{"formula": "Ru(0001) with hcp-site O at one-quarter-monolayer coverage in a (2×2) arrangement", "case": "band of the C-H stretch of CH3 bonded to N (the 2nd highest in wavenumber of 3 such; one mode per cell) at the reacting site after the step Ti(NMe2)4 → Ti(NMe2)3* + NMe2*, 1.0 nm² cell", "xc": "PBEsol", "remark": "not checked against measurements; the product may have lower forms", "infrared intensity (per cell, field normal to the surface) [km/mol]": 1.4}
{"formula": "Si(100)-(2×1) surface made up of H–Si–Si–OH dimers with all OH groups on one side of the row", "case": "band of the umbrella of CH3 bonded to Si (3 modes per cell) at the reacting site after the step O-H* + SiMe3(NMe2) → O-SiMe3* + HNMe2, 1.2 nm² cell", "xc": "PBEsol", "remark": "not checked against measurements; the product may have lower forms", "infrared intensity (per cell, field normal to the surface) [km/mol]": 19}
{"formula": "amorphous InGaZnO₄ with 6.9 OH/nm²", "case": "band of the C-C stretch of CH3 bonded to C (the lower in wavenumber of 2 such; 2 modes per cell) at the reacting site before the step O-SiH2(NEt2)* + H2O → O-SiH2(OH)* + HNEt2 (earlier: SiH2(NEt2)2 binds at O-H and loses NEt2 as HNEt2), 1.2 nm² cell", "xc": "PBEsol", "remark": "not checked against measurements; one small patch, and a learned potential made the glass", "infrared intensity (per cell, field normal to the surface) [km/mol]": 0.5}
{"formula": "OH-terminated α-Al₂O₃(0001) with 15.3 bridging OH nm⁻²", "case": "band of the bend of OH bonded to two Al and Ru (mixed with the bend of OH bonded to two Al; the highest in wavenumber of 3 such; one mode per cell) at the reacting site after the step O-H* + Ru(EtCp)2 → O-Ru(EtCp)* + EtCpH, 1.4 nm² cell", "xc": "rev-vdW-DF2", "remark": "not checked against measurements; the product may have lower forms", "infrared intensity (per cell, field normal to the surface) [km/mol]": 12}
{"formula": "Q³ α-cristobalite SiO₂(101) surface (4.9 SiOH nm⁻²)", "case": "band of the Si-O stretch of OH bonded to Si (mixed with the bend of OH bonded to Si; motion of the slab's own bonds; 10 modes per cell) at the reacting site before the step O-H* + RuCpEt(CO)2 → O-Ru(C5H5)(CO)2* + C2H6, 1.6 nm² cell", "xc": "rev-vdW-DF2", "remark": "not checked against measurements", "infrared intensity (per cell, field normal to the surface) [km/mol]": 710}
{"formula": "hydroxylated hexagonal La2O3(0001), with 10.0 OH per nm²", "case": "band of the rock of CH3 bonded to Si (mixed with the antisymmetric Si-C stretch of CH3 bonded to Si; the lower in wavenumber of 2 such; 2 modes per cell) at the reacting site after the step O-H* + SiMe3(NMe2) → O-SiMe3* + HNMe2, 1.2 nm² cell", "xc": "r2SCAN+rVV10", "remark": "not checked against measurements; one of several forms of this termination; the product may have lower forms", "infrared intensity (per cell, field normal to the surface) [km/mol]": 0.9}
{"formula": "aminated monoclinic-phase HfO₂(001) surface with 3.8 nm⁻² bridging NH₂ plus 3.8 nm⁻² bridging OH", "case": "band of the bend of NH bonded to three Hf (mixed with the twist of NH2 bonded to two Hf; bend of OH bonded to three Hf; the lower in wavenumber of 2 such; 2 modes per cell) at the reacting site after the step N-H* + HfCl4 → N-HfCl3* + HCl, 1.1 nm² cell", "xc": "r2SCAN+rVV10", "remark": "not checked against measurements; the product may have lower forms", "infrared intensity (per cell, field normal to the surface) [km/mol]": 35}
{"formula": "bare Ir(111)", "case": "band of the bend of IrH bonded to 9 Ir (the higher in wavenumber of 2 such; one mode per cell) at the reacting site before the step Me* + H* → CH4 (earlier: CH4 dissociates at a bond to H), 1.0 nm² cell", "xc": "rev-vdW-DF2", "remark": "not checked against measurements", "infrared intensity (per cell, field normal to the surface) [km/mol]": 0.1}
{"formula": "β-Si3N4(0001) with 6.0 NH2 and 6.0 NH per nm²", "case": "band of the symmetric B-H stretch of BH2 bonded to B and N (2 modes per cell) at the reacting site after the step N-H* + B2H6 → N-B2H5* + H2, 1.5 nm² cell", "xc": "PBEsol", "remark": "not checked against measurements; the product may have lower forms", "infrared intensity (per cell, field normal to the surface) [km/mol]": 17}
{"formula": "uncovered InP(110)", "case": "band of the C-H stretch of CH3 bonded to N (the lower in wavenumber of 2 such; one mode per cell) at the reacting site after the step SiMe3(NMe2) → SiMe3* + NMe2*, 1.5 nm² cell", "xc": "rev-vdW-DF2", "remark": "not checked against measurements; the product may have lower forms", "infrared intensity (per cell, field normal to the surface) [km/mol]": 13}
{"formula": "O/W(110) (2×1), 0.5 ML in threefold hollow sites", "case": "band of the antisymmetric W-O stretch of O bonded to Si and three W (the lower in wavenumber of 2 such; one mode per cell) at the reacting site after the step SiMe3(NMe2) → SiMe3* + NMe2*, 1.1 nm² cell", "xc": "PBEsol", "remark": "not checked against measurements; the product may have lower forms", "infrared intensity (per cell, field normal to the surface) [km/mol]": 0.0}
{"formula": "GaN(101̄0) with NH₂ and H coadsorbed one per site on all first-layer Ga and N atoms respectively", "case": "band of the wag of NH2 bonded to Ga (one mode per cell) at the reacting site after the step N-H* + SiMe3(NMe2) → N-SiMe3* + HNMe2, 1.0 nm² cell", "xc": "r2SCAN+rVV10", "remark": "not checked against measurements; the product may have lower forms", "infrared intensity (per cell, field normal to the surface) [km/mol]": 0.2}
{"formula": "clean Pt(111) surface", "case": "band of the symmetric Pt-O stretch of O bonded to three Pt (mixed with the Pt-O stretch of O bonded to Pt and Ru; one mode per cell) at the reacting site after the step RuO4 → RuO3* + O*, 1.1 nm² cell", "xc": "r2SCAN+rVV10", "remark": "not checked against measurements; the product may have lower forms", "infrared intensity (per cell, field normal to the surface) [km/mol]": 0.1}
{"formula": "clean Rh(111) surface", "case": "band of the umbrella of CH3 bonded to two Rh (mixed with the antisymmetric deformation of CH3 bonded to two Rh; one mode per cell) at the reacting site after the step AlMe3 → AlMe2* + Me*, 1.0 nm² cell", "xc": "PBEsol", "remark": "not checked against measurements; the product may have lower forms", "infrared intensity (per cell, field normal to the surface) [km/mol]": 1.9}
{"formula": "AlN(10-10), with one OH on each top Al and one H on each top N", "case": "band of the bend of OH bonded to Al (2 modes per cell) at the reacting site after the step O-H* + HfCl4 → O-HfCl3* + HCl, 0.9 nm² cell", "xc": "PBEsol", "remark": "not checked against measurements; the product may have lower forms; rough, from few k-points", "infrared intensity (per cell, summed over both in-plane directions) [km/mol]": 570}
{"formula": "Ge(100)-(2×1) surface made up of H–Ge–Ge–OH dimers with all OH groups on one side of the row", "case": "band of the Ge-O stretch of O bonded to Ge and Mo (mixed with the Mo-O stretch of O bonded to Ge and Mo; one mode per cell) at the reacting site after the step O-H* + MoO2Cl2 → O-MoO2Cl* + HCl, 1.3 nm² cell", "xc": "r2SCAN+rVV10", "remark": "not checked against measurements; the product may have lower forms", "infrared intensity (per cell, field normal to the surface) [km/mol]": 0.8}